When a neutral Nb-on-V antisite in Nb2VN3 [R32] (24-atom cell) is calculated with DFT-r2SCAN, the mean outward shift of the defect site's first shell of neighbours is 0.030 Å and the largest shift of a host atom is 0.031 Å. We ran DFT-PBEsol on Ba2Bi [I4/mmm] and found that its density of states within about 0.4 eV of the Fermi level is 0.710 states/eV per atom. We ran DFT (LDA) on the point defect Ga_Pb (8-fold site) in orthorhombic lead zirconium oxide (1 out of 8) and found that its net spin moment of the cell is 1 μB and its largest spin moment on one atom is 0.708 μB. When the (11-20) surface of BaSr2Mg2In2 [R-3m] (13.0 Å film) is calculated with DFT-HSE06, the calculated band gap is 0.00 eV. When Pd2AuGa2 [P4/mbm] is calculated with DFT-HSE06 (remark: doubtful: it includes the strain energy of another functional's geometry), the formation energy is -0.63 eV/atom. We ran r2SCAN+D3(BJ) on the point defect As_Se (site 3 of 5) in HfZr2SSe5 [P3m1] (1 out of 20) and found that its lattice constant a is 3.754 Å, its lattice constant c is 18.18 Å, its mean distance from the doped site to its 3 nearest neighbours is 2.646 Å and its change in volume per atom is -1.098 %. We ran PET-MAD-S 1.6 (machine-learned potential) on the neutral point defect V_Hf in HfZrCS [P-3m1] (32-atom cell, μ_i = μ_i(pure element)) and found that its formation energy is 3.99 eV. When PdFe2Cu2Ni2 [P-1] is calculated with r2SCAN+rVV10, the density of states within about 0.4 eV of the Fermi level is 0.642 states/eV per atom, the spin polarisation near the Fermi level is -56.16 % and the largest spin moment on one atom is 3.163 μB.